DFT results

At the r²SCAN+rVV10 level, an N atom (in C9H24HfN3; bonded to 2 C and Hf; one of 2 alike) of the adsorbed product of the step O-H* + Hf(NEtMe)4 → O-Hf(NEtMe)3* + HNEtMe on hydroxylated monoclinic ZrO2(-111), with 2.3 terminal OH, 2.3 bridging OH and 2.3 H2O per nm² (coverage 0.75 per nm²) (remark: the product may have lower forms) shows a shortest N–C bond length of 1.45 Å, a distance from N to its farthest bonded C neighbor of 1.46 Å, a N-Hf bond distance of 2.06 Å and a height relative to the topmost heavy atom of the surface before adsorption of 2.4 Å.
At the r²SCAN+rVV10 level, an N atom (in C2H6N; bonded to 2 C, and to 2 Mo of the surface; one of 2 alike) of the adsorbed product of the step Ti(NMe2)3* → Ti(NMe2)2* + NMe2* (earlier: Ti(NMe2)4 dissociates at its bond to NMe2) on bare Mo(110) (coverage 0.89 per nm²) (remark: the product may have lower forms) shows a shortest N–C bond length of 1.46 Å, a distance from N to its farthest bonded C neighbor of 1.47 Å, a shortest N–Mo_surf bond distance of 2.18 Å, a maximum N–Mo bond distance to the substrate of 2.25 Å and a height relative to the topmost heavy atom of the surface before adsorption of 1.9 Å.
At the r²SCAN+rVV10 level, an N atom (in C9H24N3Zr; bonded to 2 C and Zr; one of 3 alike) of the adsorbed product of the step N-H* + Zr(NEtMe)4 → N-Zr(NEtMe)3* + HNEtMe on β-Si$_3$N$_4$(0001) (6.0 NH$_2$/nm², 6.0 NH/nm²) (coverage 0.67 per nm²) (remark: the product may have lower forms) shows a shortest N–C bond length of 1.45 Å, a distance from N to its farthest bonded C neighbor of 1.46 Å, a N-Zr bond distance of 2.10 Å and a height relative to the topmost heavy atom of the surface before adsorption of 2.3 Å.
According to r²SCAN+rVV10, an N atom (bonded to 2 C and Si) of intact adsorbed SiMe2(NMe2)2 on clean m-HfO$_2$(001) (coverage 0.95 per nm²) (remark: the surface is metastable, as it has a lower form; a bond of the surface opens) has a shortest N–C bond length of 1.45 Å, a distance from N to its farthest bonded C neighbor of 1.46 Å, a N-Si bond distance of 1.71 Å and a height relative to the topmost heavy atom of the surface before adsorption of 2.5 Å.